Calculated properties

| Crystal | System | Method | Remark | Vertical emission energy for radiative electron capture at charge state +4 [eV] | Vertical optical transition energy for electron ionization at q = +3 [eV] |
|---|---|---|---|---|---|
| m-HfO2 | C atom occupying an O lattice site, O site, CN = 3 (Hf), d_avg = 2.08 Å, M = 0 μB (q = +4), 1 μB (q = +3), metastable at q = +3 | hybrid DFT (HSE06) | it has rearranged away from the named sites; such energies were too low in their lab check | 1.60 | 4.26 |